At the PBE0-D3(BJ)/SMD//B3LYP-D4 level, Si-H bond cleavage in Si(OSiH3)3-H (cluster model of Si native oxide) by aqueous OH⁻ (3 additional explicit water molecules, 1 M etchant, associative mechanism) (remark: this method missed its lab check) shows a Gibbs energy change from the separated reactants to the first intermediate (adduct) at 25 °C of 12.0 kJ/mol and a ΔG of the second intermediate vs. separated reactants (bond broken, new group bound to the center, 25 °C) of 18.4 kJ/mol.

At the LC-ωPBE-D3(BJ)/SMD//B3LYP-D4 level, cleavage of the Si-C bond in SiF3-CH2NH2 by aqueous HF2⁻, a cluster model for as-deposited and plasma-treated low-k dielectrics (3 additional explicit water molecules, 1 M etchant, associative mechanism) (remark: this method missed its lab check) shows a Gibbs energy change from the separated reactants to the first intermediate (adduct) at 25 °C of -66.3 kJ/mol, a Gibbs free energy change ΔG on going from the separated reactants to the second TS (Si–F bond formation) at 25 °C of -37.9 kJ/mol, a Gibbs free energy of the second intermediate (adduct) relative to the separated reactants at 25 °C of -73.7 kJ/mol, a Gibbs energy of the third transition state relative to the separated reactants (Si-C breaks and 3 H transfers, 25 °C) of 56.4 kJ/mol and a G(product complex) − G(separated reactants) at 25 °C of -171.3 kJ/mol.

At the r²SCAN-D4/SMD//B3LYP-D4 level, the cleavage of the Ge–Cl bond in Ge(OH)3-Cl by aqueous H3PO4 (3 additional explicit water molecules, 1 M etchant, associative mechanism) (remark: this method missed its lab check) shows a Gibbs energy change from the separated reactants to the first intermediate (adduct) at 25 °C of -8.8 kJ/mol.

According to r²SCAN-D4/SMD//B3LYP-D4, OH⁻-induced Si–H bond rupture in SiH(SiH3)F-H (a molecular model of silicon) in aqueous media (3 additional explicit water molecules, 1 M etchant, associative mechanism) (remark: this method missed its lab check) has a Gibbs energy change from the separated reactants to the first intermediate (adduct) at 25 °C of -17.0 kJ/mol, a ΔG of the second intermediate vs. separated reactants (bond broken, new group bound to the center, 25 °C) of 5.3 kJ/mol and a G(product complex) − G(separated reactants) at 25 °C of -100.0 kJ/mol.